Relaxed structures from a DFT study of these cases:
- Pd in place of one Si atom in the top plane of the Si-terminated Mo3Si(110) surface
- Pd in place of one Si atom 3.2 Å below the Si-terminated Mo3Si(110) surface

They can include metastable forms, forms that only their symmetry keeps from distorting, and reference structures, such as a clean host or a free molecule. Many lattices were held, and may come from another functional. Learned potentials proposed many of the starting structures, and made any amorphous part.

A slab (36 Mo, 1 Pd and 15 Si atoms), relaxed in rev-vdW-DF2 with the first 16 atoms held:
52
Lattice="8.4742 0 0 -2.8247 7.9895 0 0 0 23.9" pbc="T T F"
Si 0 0 5.5
Si 4.237 0 5.5
Si -1.412 3.995 5.5
Si 2.825 3.995 5.5
Mo 6.356 1.498 6.365
Mo 0.706 2.497 6.365
Mo 0.706 5.493 6.365
Mo 3.531 6.491 6.365
Mo 2.119 0 7.23
Mo 3.531 1.997 7.23
Mo 4.943 3.995 7.23
Mo -2.119 5.992 7.23
Mo 7.768 0.499 8.095
Mo -0.706 3.495 8.095
Mo 2.119 4.494 8.095
Mo 2.119 7.49 8.095
Si 1.409 2.001 8.93
Si 5.65 1.996 8.935
Si 0.003 5.99 8.926
Si 4.232 5.994 8.93
Mo 3.509 0.511 9.83
Mo 3.554 3.479 9.841
Mo 6.337 4.51 9.83
Mo -2.103 7.479 9.825
Mo 6.35 0.007 10.685
Mo 7.759 2 10.685
Mo 0.709 3.995 10.658
Mo 2.119 5.989 10.658
Mo 2.103 1.503 11.539
Mo 4.934 5.506 11.539
Mo -0.705 6.491 11.54
Mo 4.968 2.479 11.563
Si 8.446 0.02 12.426
Si -1.415 4.008 12.405
Si 2.84 3.984 12.406
Si 1.399 7.987 12.405
Mo 0.788 5.435 13.247
Mo 0.638 2.567 13.269
Mo 3.442 6.533 13.269
Mo 6.392 1.472 13.393
Mo 2.121 0.018 14.104
Mo 3.5 2.002 14.07
Mo 4.929 4.023 14.07
Mo 6.339 5.984 14.104
Mo 7.916 0.395 15.016
Mo -0.77 3.519 15.021
Mo 2.076 7.544 15.021
Mo 2.195 4.44 15.069
Si 0.074 5.94 15.616
Si 1.371 2.043 15.66
Si 4.181 6.017 15.66
Pd 5.604 2.03 15.957

A slab (36 Mo, 1 Pd and 15 Si atoms), relaxed in rev-vdW-DF2 with the first 16 atoms held:
52
Lattice="8.4742 0 0 -2.8247 7.9895 0 0 0 23.9" pbc="T T F"
Si 0 0 5.5
Si 4.237 0 5.5
Si -1.412 3.995 5.5
Si 2.825 3.995 5.5
Mo 6.356 1.498 6.365
Mo 0.706 2.497 6.365
Mo 0.706 5.493 6.365
Mo 3.531 6.491 6.365
Mo 2.119 0 7.23
Mo 3.531 1.997 7.23
Mo 4.943 3.995 7.23
Mo -2.119 5.992 7.23
Mo 7.768 0.499 8.095
Mo -0.706 3.495 8.095
Mo 2.119 4.494 8.095
Mo 2.119 7.49 8.095
Si 1.406 1.999 8.935
Si 5.657 1.992 8.945
Si 4.234 5.998 8.935
Si -0.004 5.995 8.952
Mo 3.514 0.521 9.838
Mo 3.553 3.48 9.831
Mo 6.33 4.502 9.838
Mo -2.093 7.472 9.811
Mo 6.329 0.005 10.661
Mo 7.755 2.021 10.661
Mo 0.711 3.991 10.67
Mo 2.123 5.989 10.67
Mo -0.675 6.47 11.545
Mo 2.138 1.515 11.552
Mo 4.949 2.493 11.566
Mo 4.934 5.469 11.552
Si -1.412 4 12.429
Si 2.824 3.995 12.428
Pd -2.814 7.982 12.439
Si 1.408 7.987 12.429
Mo 6.408 1.461 13.288
Mo 0.62 2.567 13.299
Mo 0.779 5.441 13.282
Mo 3.436 6.549 13.299
Mo 3.525 1.997 14.134
Mo 4.942 4 14.134
Mo 2.139 0.001 14.172
Mo 6.361 5.972 14.172
Mo 7.848 0.443 15.115
Mo -0.764 3.536 15.1
Mo 2.177 4.453 15.092
Mo 2.061 7.531 15.1
Si 5.728 1.942 15.66
Si 1.35 2.033 15.678
Si 0.054 5.954 15.665
Si 4.182 6.039 15.678
